Computed values

| Crystal | Space group | System | Method | Remark | Result |
|---|---|---|---|---|---|
| Sc2SSe2 | Immm | - | r2SCAN | - | maximum first-shell S–neighbour separation r_max 2.602 Å |
| orthorhombic ordered Mg0.5Zn0.5S0.25Te0.75 | Pmm2, no. 25 | - | r2SCAN | - | maximum first-shell S–neighbour separation r_max 2.473 Å |
| Ni2PdS4 | Cmmm | - | r2SCAN | - | maximum first-shell S–neighbour separation r_max 2.393 Å |
| CuGa2AsS2 | I-4m2 | - | HSE06 | doubtful: two programs disagree under PBEsol | maximum first-shell S–neighbour separation r_max 2.340 Å |
| monoclinic ordered Zn0.5Cd0.5S0.5Se0.5 | Cm, no. 8 | (001)-plane biaxial strain: -1% | r2SCAN | - | maximum first-shell S–neighbour separation r_max 2.539 Å; ε⊥ (normal to the (001) plane) 1.052 % |
| orthorhombic ordered Ta3Te1.5S0.5 | Amm2, no. 38 | -1% [010] uniaxial strain | r2SCAN+D3(BJ) | - | maximum first-shell S–neighbour separation r_max 2.600 Å; average Poisson strain 0.334 % |
| triclinic Ag2AlAsS4 | P1, no. 1 | (001)-plane biaxial strain: +0.8% | PBEsol | - | maximum first-shell S–neighbour separation r_max 2.656 Å; ε⊥ (normal to the (001) plane) -0.892 % |
| triclinic BeCu2SnSeS3 | P1, no. 1 | at a pressure of 5 GPa | HSE06 | - | maximum first-shell S–neighbour separation r_max 2.400 Å; ΔV/V0 -5.735 % |
| V2CuS4 | Imm2 | at 5 GPa | r2SCAN | - | maximum first-shell S–neighbour separation r_max 2.348 Å; ΔV/V0 -6.159 % |
| orthorhombic indium monosulfide | Pnnm, no. 58 | (001)-plane biaxial strain: +1.6% | r2SCAN | - | maximum first-shell S–neighbour separation r_max 2.556 Å; ε⊥ (normal to the (001) plane) -0.476 % |
| triclinic MgIn2SeS3 | P1, no. 1 | +2.4% [100] uniaxial strain | r2SCAN | - | maximum first-shell S–neighbour separation r_max 2.489 Å; average Poisson strain -0.850 % |
| monoclinic Si2S3O | C2, no. 5 | (010)-plane biaxial strain: +1% | HSE06 | - | maximum first-shell S–neighbour separation r_max 2.143 Å; ε⊥ (normal to the (010) plane) -0.405 % |
| monoclinic ordered Hf0.5Zr0.5S1.5Te0.5 | Cm, no. 8 | (100)-plane biaxial strain: +1.5% | r2SCAN+D3(BJ) | - | maximum first-shell S–neighbour separation r_max 2.595 Å; ε⊥ (normal to the (100) plane) -0.698 % |
| monoclinic ordered CdS0.25Se0.75 | Pm, no. 6 | (001)-plane biaxial strain: +1.6% | HSE06 | - | maximum first-shell S–neighbour separation r_max 2.597 Å; ε⊥ (normal to the (001) plane) -1.662 % |
| orthorhombic InGaS2Se | Cmc21, no. 36 | - | r2SCAN+D3(BJ) | - | maximum first-shell S–neighbour separation r_max 2.708 Å |
| monoclinic K2ThCu2S4 | C2/m, no. 12 | at a pressure of 3 GPa | HSE06 | - | maximum first-shell S–neighbour separation r_max 2.400 Å; ΔV/V0 -6.333 % |
| orthorhombic ordered CdBeS1.5Se0.5 | Amm2, no. 38 | at a pressure of 5 GPa | r2SCAN | - | maximum first-shell S–neighbour separation r_max 2.125 Å; ΔV/V0 -5.977 % |
| monoclinic ordered Hf0.5Zr0.5S2 | C2/m, no. 12 | -4.5% [010] uniaxial strain | r2SCAN+D3(BJ) | - | maximum first-shell S–neighbour separation r_max 2.574 Å; average Poisson strain 0.877 % |
| triclinic Cd2Zn4SeS5 | P1, no. 1 | - | r2SCAN | - | maximum first-shell S–neighbour separation r_max 2.547 Å |
| monoclinic ordered AgInSe0.5S1.5 | C2, no. 5 | (001)-plane biaxial strain: +1.5% | HSE06 | - | maximum first-shell S–neighbour separation r_max 2.603 Å; ε⊥ (normal to the (001) plane) -1.801 % |
| monoclinic Cs2Cd2SSe2 | C2/m, no. 12 | (100)-plane biaxial strain: -1% | HSE06 | - | maximum first-shell S–neighbour separation r_max 2.487 Å; ε⊥ (normal to the (100) plane) 0.842 % |
| orthorhombic ordered HgSe0.75S0.25 | Amm2, no. 38 | at a pressure of 3 GPa | r2SCAN | - | maximum first-shell S–neighbour separation r_max 2.598 Å; ΔV/V0 -5.743 % |
| PtSiS | Pca21 | at 15 GPa | r2SCAN | - | maximum first-shell S–neighbour separation r_max 2.420 Å; ΔV/V0 -7.560 % |
| triclinic MgGaAlSeS2Te | P1, no. 1 | (001)-plane biaxial strain: -0.8% | r2SCAN | - | maximum first-shell S–neighbour separation r_max 2.479 Å; ε⊥ (normal to the (001) plane) 0.992 % |
| orthorhombic gallium(II) sulfide | Pnnm, no. 58 | -1% [100] uniaxial strain | r2SCAN | - | maximum first-shell S–neighbour separation r_max 2.333 Å; average Poisson strain 0.263 % |
| alpha-cadmium sulfate | - | at a pressure of 8 GPa | r2SCAN | - | maximum first-shell S–neighbour separation r_max 1.471 Å; ΔV/V0 -8.178 % |
| SnPtS2TeSe | C2/m | -2.4% uniaxial strain along [010] | r2SCAN+D3(BJ) | - | maximum first-shell S–neighbour separation r_max 2.600 Å; average Poisson strain 1.055 % |
| monoclinic CsKCd2SPo2 | Cm, no. 8 | (001)-plane biaxial strain: +1.2% | HSE06 | - | maximum first-shell S–neighbour separation r_max 2.521 Å; ε⊥ (normal to the (001) plane) -1.126 % |
| monoclinic ordered Cd0.75Zn0.25S0.75Te0.25 | Pm, no. 6 | (010)-plane biaxial strain: -1% | HSE06 | - | maximum first-shell S–neighbour separation r_max 2.561 Å; ε⊥ (normal to the (010) plane) 1.003 % |
| Ag2In2Se3S | Pm | +1% uniaxial strain along [010] | r2SCAN | - | maximum first-shell S–neighbour separation r_max 2.504 Å; average Poisson strain -0.404 % |
| chalcostibite copper antimony disulfide | - | (100)-plane biaxial strain: +2.4% | r2SCAN | - | maximum first-shell S–neighbour separation r_max 2.422 Å; ε⊥ (normal to the (100) plane) -0.831 % |
| monoclinic Sr2Sb2O2S3 | C2/m, no. 12 | (001)-plane biaxial strain: +2.4% | r2SCAN | - | maximum first-shell S–neighbour separation r_max 3.357 Å; ε⊥ (normal to the (001) plane) -1.282 % |